1. TiTaCSi [R3m, #160], at 6 GPa: LDA electronic density of states near the Fermi level (within about 0.2 eV) 0.570 states/eV per atom, average Fermi velocity 4.459 10⁵ m/s